Sr2CaB2Se6 in C2/m, No. 12, cell parameters taken from Ba2CaB2Se6 by r²SCAN -> hole mass (harmonic mean over directions) 0.648 m_e
Sn3HfSSe7 in Cm, No. 8, +1% axial strain along [010] at fixed cross-section by GW (G0W0 from r²SCAN) -> computed smallest direct gap 1.108 eV
kyanite (Al2SiO5), ε_biax = -1.2% in the (100) plane by MVS -> computed band gap 7.16 eV [measured: unstrained Al2SiO5 (kyanite, P-1): band gap = 9.4 eV (300 K, normal-incidence specular reflectance)]
C10H24Cu2N4O8 in P-1, No. 2 by HSE06+D3(BJ) (remark: not the ground state) -> largest spin moment on one atom 0.720 μB
C6H8As2O4 in P21/c, No. 14 by r²SCAN+D4 -> density of states within about 0.4 eV of the Fermi level 0.035 states/eV per atom
Ca4GeTe2S3 in C2, No. 5, -1.6% uniaxial strain parallel to [100] by r²SCAN -> computed band gap 2.07 eV
WNb3Se8 in P-6m2, No. 187 by rev-vdW-DF2 -> energy of formation -0.78 eV per atom
SrPt2SnGe in P4/nmm, No. 129 by LDA -> density of states within about 0.2 eV of the Fermi level 0.466 states/eV per atom
Fe6SnSi in P4/mmm, No. 123, AFM stacking of FM (100) layers by PBEsol+SOC -> net moment 0.25 μB per atom
NbMoCr2N2 in P4mm, No. 99, ε_biax = -1% in the (001) plane by r²SCAN -> density of states within about 0.2 eV of the Fermi level 0.373 states/eV per atom, energy relative to the unstrained cell 5.375 meV/atom, mean in-plane stress, positive in tension -8.095 GPa
Pb2MgSn2S5 in R-3m, No. 166 by PET-OMAD-S (machine-learned potential) -> lowest optical phonon at the zone centre (negative if imaginary) 38.65 cm⁻¹
In5N2PAs2 in Imm2, No. 44 by r²SCAN -> energy of formation -0.14 eV per atom
SrPdBr6 in R-3m, No. 166 by LDA -> computed band gap 0.18 eV
In2Ga3Al3N8 in P3m1, No. 156 by PET-OMat-S (machine-learned potential) -> shear modulus (Hill average) 92.63 GPa, Young's modulus (Hill average) 232.7 GPa, elastic constant C11 288.6 GPa, elastic constant C12 98.31 GPa, elastic constant C13 81.86 GPa, elastic constant C33 332.0 GPa
HfFe4Al in F-43m, No. 216, magnetic configuration: parallel by GGA-PBEsol -> density of states within about 0.2 eV of the Fermi level 0.719 states/eV per atom, spin polarisation near the Fermi level 6.29 %, largest spin moment on one atom 1.527 μB
Y2TaNbSn2 in P-4m2, No. 115 by HSE03 -> density of states within about 0.2 eV of the Fermi level 0.865 states/eV per atom
Pb2SnSiSb4 in I-4, at 1.5 GPa by optB88-vdW -> volume 29.0 Å³ per atom
Fe6GaTl in P4/mmm, No. 123, ε_biax = -1.5% in the (001) plane by GGA-PBEsol -> energy relative to the unstrained cell 2.849 meV/atom, mean in-plane stress, positive in tension -2.472 GPa
Zr2Ti4FeAs2 in Amm2, No. 38, cell parameters taken from Hf4Zr2FeAs2 by HSE -> computed band gap 0.00 eV
RhAg3Cu4 in I4/mmm by r²SCAN -> volume 13.9 Å³ per atom
RaSr2Cd6As6 in P-31m, No. 162 by r²SCAN -> computed smallest direct gap 0.568 eV
BeHg3S4 in P-43m by HSE -> volume 22.4 Å³ per atom
Ca4Te3S in Pm-3m, No. 221 by PET-OMat-S (machine-learned potential) -> volume 30.6 Å³ per atom
Bi-IV in Cmce, No. 64, ε_biax = -1.5% in the (010) plane by GGA-PBEsol -> longest distance from Bi to its first shell of neighbours 3.648 Å, strain normal to the (010) plane 1.585 %